Calculations on hexagonal MoWN₂ (space group P6̄m2) with r²SCAN yield a volume of 11.7 Å³ per atom.
With MACE-MPA-0+D3(BJ) (machine-learned potential), we obtain for trigonal ZnGa₂GeO₆ (space group P3̄m1) a C44 of 30.97 GPa and an isotropic Poisson ratio (VRH) of 0.275.
Calculations on trigonal W₃MoS₂Se₆ (space group P3m1) (under biaxial strain of +0.75% in the (0001) plane) with rVV10 yield a softest optical mode frequency at q = 0 (negative if unstable) of 15.36 cm-1.
Calculations on orthorhombic Ga₂Al₂PSb₃ (space group Fmm2) with r²SCAN (remark: doubtful) yield a direction-averaged optical dielectric constant of 11.61 and a mean long-wavelength refractive index of 3.408.
Calculations on C3S2 (space group Cmce) (at 2 GPa) with r2SCAN+D3(BJ) yield a softest optical mode frequency at q = 0 (negative if unstable) of 41.04 cm-1.
With r²SCAN, we obtain for PdRh3Co6 (space group Amm2) (remark: doubtful: it includes the strain energy of another functional's geometry) a formation energy referenced to the I4/mmm phases of Rh₂Co₃ and Pd₂Co₃ of 11.41 meV per atom.
With WC, we obtain for cubic Cu₃InC (space group Pm3̄m) an E_form of 0.41 eV/atom.
With GW (G0W0 from HSE06), we obtain for monoclinic AuInSe₂ (space group C2) a calculated VBM–CBM gap of 1.77 eV.
Calculations on monoclinic Mg₂Si₂AsP₃ (space group C2) with GGA-PBEsol (remark: doubtful) yield a direction-averaged optical dielectric constant of 9.215 and a mean long-wavelength refractive index of 3.036.
With MACE-MPA-0 (machine-learned potential), we obtain for Lu6NbO12 (space group R-3) a volume of 12.9 Å³ per atom.
Calculations on tetragonal CsKH₂I₄ (space group I422) with DFT-LDA (remark: doubtful: it includes the strain energy of another functional's geometry) yield an E_form of -1.05 eV/atom.
Calculations on rhombohedral Sn₄GeS₅ (space group R3̄m) with MACE-MPA-0 (machine-learned potential) yield a volume of 24.1 Å³ per atom.
With r²SCAN, we obtain for rhombohedral In₂Al₃N₅ (space group R3m) (at a pressure of 5 GPa) (remark: without LO-TO splitting) a highest Γ-point phonon frequency of 874 cm-1.
Calculations on cubic LiTaOsGe (space group F4̄3m) with MS2 yield a volume of 14.1 Å³ per atom.
Calculations on Si-III (under biaxial strain of -2.4% in the (001) plane) with r²SCAN yield a D_calc of 2.643 g/cm³ and an out-of-plane strain normal to (001) of 1.063 %. Measurements on Si (Si-III (gamma), cubic, Ia-3) find a density of 2.559 g/cm³ (metastable, after pressure release).
Calculations on rhombohedral K₂AlTlI₆ (space group R3) with HISS yield a calculated minimum direct band gap of 3.225 eV.